Calculated properties

At the r2SCAN+rVV10 level, the band of the rock of NH2 bonded to Al (mixed with the torsion of NH2 bonded to Al; the 2nd highest in wavenumber of 3 such; 2 modes per cell) on AlN(0001) with 0.75 ML NH2 and 0.25 ML NH3 on the top-layer Al atoms (1.0 nm² per periodic cell) (remark: the slab has an unscreened polarization field) shows an intensity-weighted mean harmonic frequency of 758 cm^-1. According to r2SCAN meta-GGA, an added fluorine atom in amorphous MoN (for 50% equilibrium filling of the most stable site under ideal F2 gas, averaged over the simulated samples) (remark: not checked against measurements; a most stable site has a host atom moved to another place, and a lower one may have been missed; a learned potential made the glass) has a log10 gas pressure (bar, 25 °C) of -103.9, a log10 gas pressure (bar, 100 °C) of -81.3 and a log10 gas pressure (bar, 400 °C) of -41.3. At the r2SCAN meta-GGA level, L21 AlCu2Ti (remark: not checked against measurements) shows a PDOS_Cu-d(EF)/ΣPDOS(EF) of 13 %. At the r2SCAN ΔSCF level, the C_O defect in α-quartz O2Si (space group No. 154) (charge +2, atom: O with 1 C at 1.28 Å and 1 Si at 1.79 Å, 1.2 Å from the defect) (remark: such values missed their lab check; less sure, as charge may have moved towards the hole) shows an O 1s XPS chemical shift relative to the defect-free host of 3.90 eV and a final-state contribution to the O 1s core-level shift relative to the perfect crystal of -0.89 eV. According to r2SCAN+rVV10 on r2SCAN geometries, copper interstitial in amorphous GeO2 (defect charge 0, energetically preferred site of each cell, arithmetic mean over cells) (remark: not checked against measurements; a learned potential made the glass) has a solution energy referenced to bulk Cu of 1.44 eV and an insertion energy relative to an isolated Cu atom of -2.70 eV. At the r2SCAN meta-GGA level, a Ga atom (bonded to 4 O; 2.91 Å from the defect) at an O vacancy holding two H (charge 0; as two H on metals; the missing O was bonded to 2 In and 2 Zn; nearest metals Zn at 1.9 Å, In at 2.2 Å, Zn at 2.5 Å, In at 2.5 Å and Zn at 3.0 Å) in amorphous multicomponent oxide with In, Ga and Zn cations in a mole ratio of 3:1:1 (remark: not checked against measurements; a learned potential made the glass; with the core hole its sign may differ) shows a Ga 1s binding energy shift in the initial-state approximation, relative to the Ga mean in the pristine film of 0.24 eV and a ΔEB(Ga 1s, initial state) with respect to the same site in the defect-free cell of 0.12 eV. According to r2SCAN+rVV10, polar orthorhombic (Pca21) ZrO2 with Ca on 3.12% of the cation sites and Mo on 3.12% of the cation sites (stress-free, one quasi-random Zr30CaMoO64 cell) has an effective coordination number (ECN) of O of 3.3 and an average bond distance of O to its bonded neighbors of 2.134 Å. According to ωB97M(2) with measured sublimation enthalpies and rev-vdW-DF2's formation energy of the solid, the reaction Co(tmeda)Cl2(g) + 2 SiH3N(CH3)2(g) → CoSi2(s) + tmeda(g) + 2 HN(CH3)2(g) + H2(g) + 2 HCl(g) (tmeda: tetramethylethylenediamine) (remark: the same calculation in ωB97M-V missed its lab check) has a reaction enthalpy at 298 K of 0.45 eV. According to r2SCAN ΔSCF on r2SCAN+rVV10 geometries, a surface Ru atom (bonded to H and 9 Ru; 1.2 Å below the adsorbate-free surface's top heavy atom) beside intact adsorbed C2H6 on Ru(0001) slab with an ordered (2×2) overlayer of O adatoms in threefold hcp positions (¼ monolayer) (adsorbed at a surface density of 0.99 × 10¹⁴ per cm²) has a Ru 3d5/2 core-electron binding energy (CEBE) from EF on a scale anchored to one measured line of 279.56 eV, a ΔBE(Ru 3d5/2) vs. the substrate peak of -0.43 eV, a Ru 3d5/2 core-level shift excluding final-state screening, relative to the same line of the substrate of -0.40 eV and a screening component of the substrate-referenced ruthenium 3d5/2 binding-energy shift of -0.03 eV. At the r2SCAN+rVV10 level, the tetragonal polymorph of Hf0.5Zr0.5O2 (P42/nmc) (Hf16Zr16O64 SQS supercell, one configuration, matched to the polar phase's (101) plane at 0% biaxial strain, own lowest-energy orientation) shows a density of 8.340 g/cm³ and an effective polar-mode frequency of 182 cm^-1. At the optB88-vdW//PBE0-D3(BJ) level, the gas-phase reaction Al(CH2CHCH2)I2 → AlI + CH2CHCH2I (remark: the same calculation in ωB97M-V missed its lab check on main-group barriers; the saddle lies below the separated products; a bond opens before this saddle, over an unknown barrier) shows an activation enthalpy ΔH‡ at 298 K, one step of 192.5 kJ/mol. According to r2SCAN+rVV10, the reaction O-TaCl4* + H2O → O-TaCl3(OH)* + HCl (co-reactant's ligand exchange; following O-H* + TaCl5 → O-TaCl4* + HCl; the grafted Ta is bonded to one O and one OH of the surface) on amorphous InGaZnO4 surface with an OH density of 6.9 nm⁻² (in-plane supercell area 1.16 nm²) (remark: not checked against measurements; one patch of a glass that a learned potential made; other bonds change too) has an adsorption energy of the reactant before it reacts (negative values mean binding) of -1.21 eV. At the r2SCAN-D4//ωB97X-D3(BJ) level, the gas-phase dissociative ionization e⁻ + Ru(Me-amd)(CO)2 → Ru(Me-amd)(CO)⁺ + CO + 2 e⁻ (Me-amd: N,N'-dimethylacetamidinato) (remark: not checked against measurements) shows a thermochemical threshold Eth(0 K) of 9.03 eV. According to r2SCAN-D4//ωB97X-D3(BJ), gaseous GaH2(NEtMe) (name: (ethylmethylamido)dihydridogallium) (remark: this method's mean absolute error is over its lab check's limit) has a vertical IE of 8.05 eV. According to PBE0-D3(BJ)//ωB97X-D3(BJ), gaseous Ta(CH2Ph)Cl4 (name: (benzyl)tetrachlorotantalum) (remark: not checked against measurements) has a vertical IE of 8.74 eV, an adiabatic ionization potential of 8.06 eV, a VEA of 1.92 eV, an adiabatic EA of 2.17 eV and an anion vertical electron detachment energy (VEDE) of 2.39 eV. According to r2SCAN+rVV10, one Mg atom on free-standing monolayer h-BN with a six-atom hole (one ring) whose 6 rim atoms each carry one H (at the first-order saddle point of the penetration path) has a sheet deformation energy of 1.84 eV.